Formula  System  Method  Remark  Surface stress along the cell's 5.13 Å edge (positive if tensile) [N/m]  Surface stress perpendicular to the cell's 5.13 Å edge (positive if tensile) [N/m]  Magnitude of the shear surface stress along the cell's 5.13 Å edge [N/m]
isolated slab with 6 metal-atom layers built from bulk P21/c ZrO2 in the (001) orientation  with 2 HCl taken up on each face per 27 Å² cell  r2SCAN+rVV10  not checked against measurements  -3.80  -1.40  1.13